Simulation summary

We ran r2SCAN meta-GGA on a germanium atom occupying an aluminum lattice site (Ge_Al) in Ir₃RhAl₄ [I4/mmm] (1 in 16) and found that its lattice constant a is 4.237 Å, its lattice constant c is 11.96 Å, its mean distance from the doped site to its 8 nearest neighbours is 2.582 Å and its change in volume per atom is 0.410 %.
When an aluminum atom occupying a tin lattice site (Al_Sn) (site 1 of 3) in LaPtSn₂ [P2₁/m] (1 in 16) is calculated with optB88-vdW, the density of states within about 0.4 eV of the Fermi level is 0.398 states/eV per atom.
When FrAlPo₂(100) surface [C2/c] (11.2 Å film) is calculated with DFT (PBEsol), the ionization energy is 4.3 eV.
When NbRuP(001) surface [Pnma] (14.3 Å film) is calculated with BEEF-vdW, the work function is 4.2 eV.
When a neutral iridium-site vacancy (V_Ir) in Zr₂Ir [I4/mcm] (24-atom cell, Zr-rich) is calculated with r2SCAN meta-GGA, the formation energy is 1.5 eV.
When Ag₂IrBr₆ [R-3] is calculated with HSE06+D3(BJ), the volume is 25 Å³/atom.
When a neutral oxygen interstitial (Oᵢ) in Li₂SrSiO₄ [I-42m] (32-atom cell, from the pure elements) is calculated with DFT (PBEsol), the formation energy is 1.5 eV.
We ran SevenNet-0 (machine-learned potential) on an aluminum atom occupying an indium lattice site (Al_In) (site 1 of 4) in ordered InSe₀.₅S₀.₅ [P6₃mc] (1 in 24) (remark: doubtful: it includes the strain energy of another functional's geometry) and found that its substitution energy is -0.5 eV.